With RPBE + harmonic transition-state theory on rescaled rev-vdW-DF2 geometries and vibrations, we obtain for inward N diffusion at Mo(100) (5.0 N/nm² adlayer (4/cell), weakest-bound atom, subsurface ≤ 2.15 Å deep → 2.15–4.3 Å deep, most stable site of each range, rest on the surface) (remark: not checked against measurements) a base-10 logarithm of the rate constant in s⁻¹ at 200 °C of -4.7, a base-10 logarithm of the rate constant in s⁻¹ at 300 °C of -1.6 and a base-10 logarithm of the rate constant in s⁻¹ at 400 °C of 0.5.